Computed values

formula	space group	functional	remark	CaNi4O8–CaNi4S8 mixing energy (R-3m endmembers as reference) [meV per atom]
CaNi4S2O6	P-3m1	r²SCAN	doubtful: the cell and its end members may not have kept one structure	52.45